DFT results

Task: estimate the r2SCAN result for YScInN₃ (Imm2).
Answer: conduction-band effective mass 0.42 m_0

Task: estimate the revPBE0 result for Sn₂As₂Te₅ (P3̄m1) ((0001) biaxial strain, ε∥ = +2%, ε⊥ = 0) (remark: doubtful).
Answer: calculated smallest valence-to-conduction band gap at the same k-point 0.788 eV

Task: estimate the HSE06 result for BaIrNiAs2 (I-4m2).
Answer: atomic volume 20.8 Å3/atom

Q: What does r2SCAN give for NbRh (P4/mmm)?
A: The E_f is -0.45 eV/atom.